DFT results

compound; symmetry; system; functional; remark; result
CdZn5STe5; Cm; -; HSE06; -; computed band gap Eg 1.69 eV
Ca3 N4 Se1 Sr5; Cm; -; HSE06; -; "density 3.456 g/cc; mean nearest-neighbour distance 2.524 angstrom; lattice parameter along the a axis 13.25 angstrom; cell length b 7.716 angstrom; lattice parameter c 8.258 angstrom; β (conventional cell) 127.9 degrees"
Ge1 Ti1 V1; P-62m; -; SevenNet-0 (machine-learned potential); -; "G_VRH 40.43 GPa; Hill-averaged Young's modulus 111.0 GPa; total energy with respect to the P4/nmm structure 54.30 meV atom⁻¹; VRH Poisson's ratio 0.372; longitudinal sound velocity vl (polycrystalline) 5.633 km/s; polycrystalline shear wave velocity 2.542 km/s"
Bi1 Ir1 Ti1; F-43m; -; vdW-DF3-opt2; without LO-TO splitting; highest-frequency Γ mode without LO–TO splitting 198 cm-1
Co2 O3 Sr1; Cmmm; -; r²SCAN; -; formation enthalpy -1.64 eV/atom
B2CO; I-42d; at 10 GPa; PBEsol; -; "softest optical mode frequency at q = 0 (negative if unstable) 451.5 cm-1; average high-frequency dielectric constant 5.105; mean long-wavelength refractive index 2.260; ne − no 0.019"
Ge1 O4 Ti1; I-4m2; under biaxial strain of -2.4% in the (110) plane; r²SCAN; -; "softest optical mode frequency at q = 0 (negative if unstable) 187.0 cm-1; average high-frequency dielectric constant 4.837; mean long-wavelength refractive index 2.199"
N1 Ti3; R-3c; -; HSE06; -; computed band gap Eg 0.00 eV
Pb3 S1 Se2; C2/c; -; PBEsol; without LO-TO splitting; highest-frequency Γ mode without LO–TO splitting 184 cm-1
ScAl3N4; Amm2; -2.4% uniaxial strain along [010], other dimensions held; PBEsol; -; "ΔE vs. the undeformed cell 6.995 meV atom⁻¹; axial stress under uniaxial loading (tensile positive) -8.165 GPa"
Cu1 Ga1 Mg1 Se3; Cm; -; PET-MAD-S 1.6 (machine-learned potential); -; mean atomic volume 23.4 Å^3/atom
Ag2 Cl6 Ti1; R-3; -; PET-MAD-S 1.6 (machine-learned potential); -; formation enthalpy -1.29 eV/atom